Crystal & Symmetry & System & Theory & Remark & Result & experiment \\
\hline
YAsS4 & P-1, triclinic & - & r2SCAN+rVV10 & - & layer thickness between outermost atomic planes 5.33 angstrom; repeat distance per layer in the bulk 6.80 angstrom; minimum interlayer atom–atom distance 3.54 angstrom & - \\
BaSr3F8 & Pm-3m & V on Sr's site & HSE06 & - & (0/-) charge transition level above the VBM 7.57 eV; (0/-) charge transition level below the CBM 1.05 eV & - \\
ordered AlAs0.5P0.5 & P-4m2, tetragonal & (100) surface, top layer AlAs, then AlP, from the bulk band edges & HSE06 & - & EA 4.08 eV & - \\
Cu2Hg0.5Mn0.5SnS4 & I-42m & random alloy & r2SCAN & - & site-averaged size of the atomic-sphere spin moment on manganese 4.17 Bohr magnetons & - \\
Mo0.65Hf0.35Se2 & R3m, rhombohedral & disordered solid solution & r2SCAN+rVV10 & - & mean atomic volume 22.0 Å^3/atom & - \\
ζ-Fe2N-type W2C & - & Ru at infinite dilution & r2SCAN & it replaces W; with a chemical potential of 0.0 eV for the replaced atom & enthalpy of solution from the pure element 0.68 eV & - \\
Tm2Au2In & P4/mbm, tetragonal & (110) surface, top layer Tm, then Au & r2SCAN & - & workfunction 3.44 eV & - \\
Na2O2·8H2O & C2/c, monoclinic & (001) surface, top layer OH (out of O2H3), then O2H3, from the bulk band edges & HSE06 & - & EA 0.26 eV & - \\
MgZnSe2 & P-4m2 & Li on Zn's site & DD-RSH-CAM & further charges may be stable & (+/-) charge transition level above the VBM 0.83 eV; (+/-) charge transition level below the CBM 2.90 eV & - \\
Li3Sr3Ni4N4 & Immm, orthorhombic & (103) surface, top layer a half-occupied layer of Li, then LiSr & r2SCAN & - & mean in-plane tensile surface stress 1.0 N/m & - \\
Ga3BN4 & Cm, monoclinic & (010) surface, top layer Ga3BN4, then Ga3BN4 & r2SCAN & - & outward relaxation of surface B atoms relative to the slab center -0.50 angstrom & - \\
Ta5Ge3 & I4/mcm, tetragonal & (112) surface, top layer Ta2Ge4, then Ge & r2SCAN & - & workfunction 4.49 eV & - \\
MoPt2 & Immm, orthorhombic & (011) surface, top layer Pt, then Mo & r2SCAN & - & outward relaxation of surface Pt atoms relative to the slab center -0.06 angstrom & - \\
KAlH4P4O14 & P-1, triclinic & (010) surface, top layer a half-occupied layer of KH2, then O, from the bulk band edges & r2SCAN+rVV10 & - & EA 0.29 eV & - \\
Sc2Mg2CuAgAu2 & P-4m2 & (100) surface, ending in ScMgAgAu over ScMgCuAu & r2SCAN & - & workfunction 3.87 eV & - \\
BaSr2AlO4F & I4/mcm, tetragonal & (100) surface, top layer Sr, then 2 O & r2SCAN & - & surface formation energy 1.05 J/m² & - \\
Ga2O3 & - & Mn migration by the interstitial mechanism, β-phase, charge +3, unpaired electrons: 4 & RPA+ on HSE06's orbitals & this method missed its lab check & [0 1 0] migration barrier 0.59 eV & - \\
4H-SiC & - & substitutional Ga impurity at the Si site & HSE06 & - & (0/-) charge transition level above the VBM 0.23 eV; (0/-) charge transition level below the CBM 2.91 eV & SiC (4H, P63mc): defect level above the valence band 0.3 eV (for Ga, acceptor), defect level above the valence band 290 meV (for Ga, acceptor, Hall effect) \\
Ba2ScSbO6 & Fm-3m, cubic & Sb-on-Sc antisite & r2SCAN with HSE06 band edges & further charges may be stable & zero-phonon energy for hole capture at a centre of charge 0 2.72 eV; E_rel (h⁺ capture at q = 0) 0.91 eV; mean phonon energy Eph for capture of a hole by the 0 charge state 76 meV; lower limit of the Huang-Rhys parameter for hole capture at q = 0 11.9; classical hole capture barrier from the configuration coordinate diagram (initial charge 0) 0.91 eV; PL peak position for radiative hole capture by the 0 charge state 1.81 eV & - \\
SrCo2GeN & Cmcm, orthorhombic & (001) surface, top layer a half-occupied layer of SrGe, then Co & r2SCAN & - & outward relaxation of surface Sr atoms relative to the slab center 0.00 angstrom; outward relaxation of surface Ge atoms relative to the slab center -0.28 angstrom & - \\
YPS4 & I41/acd & As on S's site, site 32g at 0.09 0.11 0.0 & r2SCAN with HSE06 band edges & further charges may be stable & PL FWHM (300 K, electron capture, initial charge 0) 0.56 eV & - \\
Zn3Ta2O8 & C2/c, monoclinic & (11-1) surface, top layer 2 O, then Zn and ZnTaO, from the bulk band edges & r2SCAN & - & EA 3.63 eV & - \\
ordered MgTe0.75S0.25 & Pmn21, orthorhombic & (010) surface, top layer Mg2Te2, then MgS, from the bulk band edges & HSE06 & - & EA 3.19 eV & - \\
InAl2P3 & Cc, monoclinic & substitutional O impurity at the P site, site 4a at 0.14 0.09 0.39 & r2SCAN with HSE06 band edges & further charges may be stable & zero-phonon energy for hole capture at a centre of charge -1 1.24 eV; E_rel (h⁺ capture at q = -1) 0.45 eV; mean phonon energy Eph for capture of a hole by the -1 charge state 24 meV; lower limit of the Huang-Rhys parameter for hole capture at q = -1 18.6; classical hole capture barrier from the configuration coordinate diagram (initial charge -1) 0.35 eV; PL peak position for radiative hole capture by the -1 charge state 0.80 eV & - \\
MgAg3Zn4 & Immm, orthorhombic & (001) surface, top layer a half-occupied layer of Zn, then AgZn & r2SCAN & - & surface formation energy 1.05 J/m² & - \\
K3DyAs2S8 & C2/c, monoclinic & (010) surface, top layer K (out of KS2), then a half-occupied layer of K, 2 S (out of KS2) and 2 As & r2SCAN+rVV10 & - & surface formation energy 0.33 J/m² & - \\
SrZrO3 & Cmcm, orthorhombic & (110) surface, top layer 2 O, then O, from the bulk band edges & r2SCAN & - & EA 2.23 eV & - \\
K3Lu(PO4)2 & P-3, trigonal & neutral missing O atom, site 6g at 0.07 0.7 0.08, O-rich & r2SCAN & - & energy of formation 4.73 eV & - \\
GaVO4 & C2/m & (100) surface, ending in O over V, from the bulk band edges & r2SCAN & - & ionisation energy 9.32 eV & - \\
Cs3ZnH5 & I4/mcm, tetragonal & native H interstitial & r2SCAN with HSE06 band edges & - & (+/-) charge transition level above the VBM 2.35 eV; (+/-) charge transition level below the CBM 1.36 eV & - \\
rutile SnO2 & - & N hopping between interstitial positions, 3+ charge state & RPA+ on r2SCAN's orbitals & this method missed its lab check & [0 0 1] migration barrier 0.58 eV & - \\
Zr0.75Sn0.25O2 & P21/c, monoclinic & disordered solid solution & HSE06 & - & calculated band-gap energy 5.00 eV & - \\